Calculated properties

* NbYSrBaO₆ (F4̄3m): HSE calculated least direct gap 4.51 eV, calculated band gap with spin-orbit coupling 4.48 eV
* ThCeO₄ (P4/mmm): HSE calculated least direct gap 3.37 eV